Formula & Space group & System & Method & Remark & Result \\
\hline
hexagonal WC & P-6m2 & tantalum-on-tungsten substitution ($\mathrm{Ta_{W}}$) & PBEsol on r2SCAN geometries & not checked against measurements & solution energy (against bulk Ta and bulk W) -0.11 eV \\
a 6-atom Ta cluster on bare β-Si3N4(0001) & - & lowest form found, unreacted with the surface & HSE06+D3(BJ)//r2SCAN+rVV10 & the same calculation in r2SCAN+rVV10 missed its lab check; the intact adatom is only metastable; rests on an intact structure that is metastable against reacting with the surface; the surface is metastable, as it has a lower form; the flat form isn't level & binding energy per atom against isolated adatoms (positive if bound) -0.93 eV \\
hexagonal NbN & P-6m2 & gallium diffusing by the vacancy mechanism, occupying the Nb lattice site, associated with a missing Nb atom & optB86b-vdW on r2SCAN geometries & the same calculation in r2SCAN missed its lab check & activation energy of diffusion at a fixed vacancy concentration 2.32 eV \\
S-covered W(110) at a coverage of 3.5 S atoms/nm², starting from the clean surface & - & in-plane supercell area: 0.85 nm2 & r2SCAN+rVV10 & - & number of broken back bonds in the cell 0 \\
zinc-blende GaAs & F-43m & Sn on Ga's site next to a vacancy of As, charge +1, spin 1/2, about Cs symmetry, nucleus: As with 4 Ga at 2.44 to 2.50 Å, 2.5 Å from the atom with the most spin & DD-PBE0 on HSE06 geometries & this charge is never the stable one; the isotropic part lacks core polarization & isotropic ⁷⁵As hyperfine coupling a 115 MHz; axial ⁷⁵As hyperfine coupling b (A∥ = a + 2b) 13.6 MHz \\
the aqueous half-reaction [TiCl(OH)4]⁻ + H2O + H⁺ + e⁻ ⇌ [TiCl(OH)3(H2O)2]⁻ & - & - & PBE0-D3(BJ)/SMD//B3LYP-D4 with no outer waters & the same calculation in ωB97M-V/SMD missed its lab check; the method's mean absolute error on like measurements is 0.38 V & standard reduction potential vs SHE -0.75 V \\
substitutional Ni on the Ti site at the coherent C54 TiSi$_{2}$(001)/O-terminated α-quartz SiO$_{2}$(0001) interface & - & area per solute 0.59 nm², commensurate at 1:1 surface cells, twist angle of 0.1°, in-plane strains of -2.9% and -3.4% in SiO$_{2}$, lattice axes labelled a < b < c & RPBE & not checked against measurements; an idealized interface, with no sites tried inside the SiO2 & segregation energy from a substitutional site in bulk TiSi2 (negative if bound) (most stable site) -1.24 eV \\
interstitial O near the interface of SiO2 on Si(001) (model 3) & - & 0.1 Å into the Si from interface 1, bonded to 2 Si at charge 0, bonded to 2 Si at charge -2 & HSE & one site in one model; a metastable level; its rebonding leaves an atom further out short of a bond; this method missed its lab check & mass-weighted displacement ΔQ between the charge states (-1/-2) 2.7 amu^½ Å \\
GaN (P63mc) with Sn on 2.78% of the N sites (1.2×10²¹ cm⁻³) & - & periodic array of neutral dopants, at the undoped r2SCAN lattice, no spin-orbit coupling & LAK on r2SCAN geometries & not checked against measurements & calculated change in the band gap on doping (between the host-like band edges) 0.179 eV \\
amorphous Ga-Zn mixed oxide with a molar Ga-to-Zn ratio of 5:1 & - & O atom (of a hydroxyl; neighbours Ga at 1.84 Å (which has 4 O), Zn at 2.08 Å (4 O); H at 0.981 Å; 0.98 Å from the defect) at interstitial H (charge +1; as a hydroxyl; nearest metals Ga at 2.4 Å, Zn at 2.5 Å, Ga at 3.0 Å, Ga at 3.1 Å and Ga at 3.2 Å), broadening of 1 eV, energy axis shifted so the ZnO peak matches experiment & r2SCAN with half a core hole & not checked against measurements; a learned potential made the glass & peak cross-section of the O K-edge absorption (1st of 3 peaks) 0.82 Mb; peak cross-section of the O K-edge absorption (2nd of 3 peaks) 1.72 Mb; peak cross-section of the O K-edge absorption (3rd of 3 peaks) 0.82 Mb \\
unsupported (110) slab of rutile TiO$_{2}$ (space group P42/mnm) containing 6 cation layers & - & p(2×1), clean surfaces, 1 substitutional Ta at Ti sites with 1 N at O sites per 38 Å² cell, dopants in the second cation layer from the surface & one-shot HSE06 on r2SCAN+rVV10 orbitals and geometries & the same calculation in r2SCAN+rVV10 missed its lab check & segregation energy from the film's middle (negative if favorable) -0.121 eV per Ta \\
CuAu-I ordered In$_{0.5}$Ga$_{0.5}$As & P-4m2 & carbon-carbon pair ($\mathrm{C_{As}}$–$\mathrm{C_{As}}$), In and Ga in alternate (001) planes (the real alloy is mostly random), charge +2, C1 symmetry, atom: one of the defect's two C, with 1 C and 1 Ga as neighbours & r²SCAN & - & bond angle C-C-Ga 130 degrees \\
(110) MgO/ZnO superlattice in the rock-salt structure & - & 3 and 1 cation planes in turn, stress-free, space group Pmmm, pseudocubic axes a ≤ b & GGA-PBEsol & the same calculation in r2SCAN+rVV10 missed its lab check & soft-mode frequency along a 146 cm-1; soft-mode frequency along b 146 cm-1; soft-mode frequency along c 201 cm-1; soft-mode share of the ionic permittivity along a 0.13; soft-mode share of the ionic permittivity along b 0.13; soft-mode share of the ionic permittivity along c 0.13 \\
second transition state in the aqueous cleavage of the Si-O bond of Si(OH)3-OC2H5 (a cluster model of deposited SiO2) by water & - & 3 further explicit waters, in pure water, associative path; at this point: 2 H transfers & ωB97M-V/SMD//B3LYP-D4 & - & Si-O Wiberg bond order (bond to the leaving group) 0.58; intrinsic atomic orbital charge on the central Si 1.86 e; intrinsic atomic orbital charge on the leaving O -0.79 e \\
hexagonal La$_{2}$O$_{3}$(0001) hydroxylated to 10.0 OH/nm² & - & reaction O-H* + O-Ti(NMe2)3* → (O)2Ti(NMe2)2* + HNMe2 (later ligand exchange; following O-H* + Ti(NMe2)4 → O-Ti(NMe2)3* + HNMe2; the grafted Ti is bonded to one O and one OH of the surface), 1.20 nm² simulation cell & rev-vdW-DF2//r2SCAN+rVV10 & not checked against measurements; includes a rearrangement after desorption; other bonds change too & desorption energy of the gaseous product -0.06 eV \\
amorphous In-Zn mixed oxide with a molar In-to-Zn ratio of 2:1 & - & In atom (bonded to 5 O; 3.40 Å from the defect) at an O vacancy holding one H (charge +1; as H on metal; the missing O was bonded to 3 In and 1 Zn; nearest metals In at 2.1 Å, In at 2.2 Å, In at 2.5 Å, Zn at 2.7 Å and In at 3.6 Å) & HSE06 on r2SCAN geometries & such values missed their lab check, which had only other elements; a learned potential made the glass; includes a lasting rearrangement of the glass & quadrupole coupling C_Q of ¹¹⁵In 213 MHz \\
β-SiC & - & chlorine-on-carbon substitution ($\mathrm{Cl_{C}}$), defect charge +2, spin moment 1 μ$_{B}$, 1×10²⁰ defects per cm³, phonon-electron scattering not included & r2SCAN + T-matrix and Boltzmann transport & this method missed its lab check on dopants that give free carriers; the defect's scattering is probably a little low; leaves out scattering by the defect's spin or reorientation; may not be converged in the phonon mesh & lattice thermal conductivity at 300 K (free paths limited by boundaries to 20 nm) 28.8 W/(m K); lattice thermal conductivity at 300 K (free paths limited by boundaries to 100 nm) 60.7 W/(m K); lattice thermal conductivity at 300 K (free paths limited by boundaries to 1000 nm) 106 W/(m K) \\
F-covered Pd(111) at a coverage of 3.8 F atoms/nm², starting from the clean surface & - & removal of one surface atom as Pd(g), in-plane supercell area: 0.79 nm2 & r2SCAN+rVV10 & not checked against measurements; an upper bound; its electronic state is in doubt; r2SCAN+rVV10's magnetism here may be an artefact & removal energy (at the easiest site found, with any ligands taken from the surface) 5.17 eV \\
Ta(CH$_{3}$OH)(CH$_{3}$O)$_{2}$(NH$_{2}$)* dissociation into Ta(CH$_{3}$O)$_{2}$(NH$_{2}$)* + CH$_{3}$OH* on the nitrogen-terminated (10-11) surface of ε-TaN & - & - & harmonic transition-state theory on RPBE//rev-vdW-DF2 & - & log10 of the forward rate constant in s⁻¹ (200 °C) 13.0; log10 of the forward rate constant in s⁻¹ (300 °C) 13.1; log10 of the forward rate constant in s⁻¹ (400 °C) 13.1; log10 of the backward rate constant in s⁻¹ (300 °C, per site at unit coverages) 2.2 \\
CC(O)O adsorbate on Ir(100) & - & - & optB88-vdW//rev-vdW-DF2 & the same calculation in rev-vdW-DF2 missed its lab check & formation energy (against CH4(g), H2O(g) and H2(g)) 3.05 eV \\
a-InGaZnO$_{4}$ (cooling rate 270 K/ps) & - & O atom (neighbours Ga at 1.83 Å (which has 5 O), Ga at 1.89 Å (5 O), In at 2.13 Å (5 O)), defect-free melt-quenched model 5, after rearrangement to a lower-energy configuration, 1 eV broadening, energies calibrated against the measured peak of ZnO & r2SCAN with half a core hole & not checked against measurements; a learned potential made the glass & peak cross-section of the O K-edge absorption (1st of 2 peaks) 1.16 Mb; peak cross-section of the O K-edge absorption (2nd of 2 peaks) 0.82 Mb \\
Si$_{2}$H$_{6}$/WSi$_{2}$(112) adsorption system (tetragonal phase, Si-terminated, 9.6 Si/nm² preadsorbed) & - & periodic surface cell of 1.24 square nanometres & rev-vdW-DF2 & the surface itself rearranges & net Bader charge on the adsorbate -0.05 e; work function change on adsorption -0.09 eV; highest harmonic wavenumber of the adsorbate 2155 cm-1 \\
H-saturated Si(100)-2×1 (two H per dimer, one on each Si) & - & reaction Si-H* + Cu(hfac)(vtms) → Si-Cu(vtms)* + Hhfac (ligand exchange on a hydrogen-ended surface; vtms = vinyltrimethylsilane), computational cell spanning 1.18 nm^2 & HSE06-D3(BJ)//r2SCAN+rVV10 with a ωB97M-V cluster correction & not checked against measurements & overall barrier (largest rise from any state to a later one, desorption included) 1.39 eV \\
bare IrO2(110) & - & etch step *OH + *OH → *O + H2O(g) (H2O forming from OH and a neighbouring OH; once the site has reacted with 2 HCl), 1.20 nm² cell & r2SCAN+rVV10 & not checked against measurements; other bonds change too; the initial surface may have a lower form & reaction energy (to the separated products, at the best site found) 2.65 eV \\
I substituted for one Si atom in the top plane of the Si-terminated hexagonal MoSi$_{2}$(10-11) surface & - & relaxed I position: off-site & RPBE on rescaled rev-vdW-DF2 geometries & the same calculation in rev-vdW-DF2 missed its lab check on pure metals & substitution energy (I taken from gaseous HI minus ½ H2, Si returned to solid Si) -0.25 eV; segregation energy (from the like site 4.5 Å deep, negative if this site is favored) -5.26 eV \\
the aqueous cleavage of the Si-O bond of Si(C(CH3)3)(CH3)2-OSiH3 (a cluster model of a silylated oxide or low-k film) by HF2⁻ & - & 3 further explicit waters, etchant at 1 mol/L, direct path with no adduct & LC-ωPBE-D3(BJ)/SMD//B3LYP-D4 & this method missed its lab check & Gibbs energy barrier at 25 °C (largest rise from the reactants or any minimum reached first) 107.8 kJ/mol; log10 of the Eyring rate per bond in s⁻¹ (25 °C, 1 mol/L of etchant) -6.1 \\
H interstitial in amorphous In-Hf-Zn-O (In:Hf:Zn = 3:1:2) & - & +1 charge, hydroxyl H on an O linked to Zn at 2.01, 2.02, 2.09 Å, next O at 2.61 Å from H & r²SCAN & a learned potential made the glass; this method's wavenumbers just missed their lab check & harmonic O-H stretch wavenumber 3693 cm-1; O-H bond length 0.969 Å; Bader charge of H 0.58 e \\
In2O3 (Ia-3) with As on 3.12% of the In sites (9.5×10²⁰ cm⁻³) & - & periodic array of neutral dopants, site beside 6 O, at the undoped r2SCAN lattice, site symmetry 1, no spin-orbit coupling & TASK on r2SCAN geometries & not checked against measurements; another form is close in energy, and other methods may prefer it & shift on doping of the fourth-lowest level into which the valence band edge splits 0.099 eV; spectral weight of the fourth-lowest level into which the valence band edge splits 50 % \\
pristine Co(0001) & - & surface Co atom (bonded to 9 Co, and to Br of the adsorbate; level with the adsorbate-free surface's top heavy atom; one of 6 alike) beside intact adsorbed HfBr4, surface coverage 1.19 nm⁻² & r2SCAN ΔSCF on r2SCAN+rVV10 geometries & its lab check passed, but had no case like this; its calibration, in a metal, may not carry over; about the mean of a spin-split line & core-level Co 2p3/2 binding energy (from the Fermi level, calibrated to one measured line) 778.24 eV \\
HCOO adsorbed on F-precovered Rh(111) with 9.9 F atoms per nm² & - & periodic surface cell of 1.01 square nanometres & RPBE//rev-vdW-DF2 & the same calculation in rev-vdW-DF2 missed its lab check on clean surfaces & formation energy (against H2O(g), CH4(g) and H2(g)) 2.55 eV; change in adsorption energy from the clean surface (positive if weaker) 0.55 eV \\
amorphous Al2O3 on monolayer MoS2 & - & S on O's site (charge +2; 0.6 Å into the amorphous Al2O3 from the interface; nearest its centre are S at 0.0 Å, S at 2.0 Å and Al at 2.4 Å) in a stack & PBEsol on HSE06+D3(BJ) geometries & atoms' shifts narrowly missed their lab check; one small model of the interface; includes a wider rearrangement of the stack; atoms move off their sites & initial-state S 2p binding-energy shift caused by the defect (one atom 2.0 Å from the defect's centre) 2.17 eV; initial-state Al 2p binding-energy shift caused by the defect (one atom 2.4 Å from the defect's centre) 1.31 eV; initial-state Al 2p binding-energy shift caused by the defect (one atom 2.9 Å from the defect's centre) 1.07 eV; initial-state O 1s binding-energy shift caused by the defect (one atom 3.1 Å from the defect's centre, the 3rd highest in value of 3 sorts there) 0.54 eV; initial-state O 1s binding-energy shift caused by the defect (one atom 3.1 Å from the defect's centre, the 2nd highest in value of 3 sorts there) 1.03 eV; initial-state O 1s binding-energy shift caused by the defect (one atom 3.1 Å from the defect's centre, the highest in value of 3 sorts there) 1.53 eV \\
amorphous In-Ga mixed oxide with a molar In-to-Ga ratio of 2:1 & - & Ga atom (neighbours O at 1.91, 1.91, 1.91 and 2.12 Å; H at 1.67 Å; nearest metal In at 3.13 Å; 1.67 Å from the defect) at an O vacancy holding two H (charge 0; as two H on metals; the missing O was bonded to 1 In and 2 Ga; nearest metals Ga at 1.9 Å, Ga at 2.0 Å, In at 2.5 Å, In at 3.1 Å and In at 3.3 Å) & HSE06 on r2SCAN geometries & such values missed their lab check; a learned potential made the glass; the sign means little, as η is near 1 & quadrupole coupling C_Q of ⁷¹Ga -15.8 MHz; field-gradient asymmetry η 0.96 \\